Computed values

[DFT-PBE] CoAl (space group Pmm2), -2.25% uniaxial strain along [001], other dimensions held: magnetic moment = 0.39 μB per atom
[DFT-HSE06] RuHfSr2O6 (space group P4/mmm): magnetic moment = 0.10 μB per atom
[PBE+U] MnI3O9 (space group P21): magnetic moment = 0.31 μB per atom
[DFT-PBEsol] Ni3Fe2Mn (space group C2/m), ε_[100] = -1%, uniaxial: magnetic moment = 1.26 μB per atom
[DFT-r2SCAN] Co2Rb3CsO5 (space group C2/c): magnetic moment = 0.00 μB per atom
[PBE+U] SVO4F (space group Pnma): magnetic moment = 0.29 μB per atom
[DFT-PBE] Mn2CuAuSb2 (space group Cm), ε_[001] = +0.5%, uniaxial: magnetic moment = 0.00 μB per atom
[DFT-r2SCAN] MgFeNi4O8 (space group F-43m): magnetic moment = 0.00 μB per atom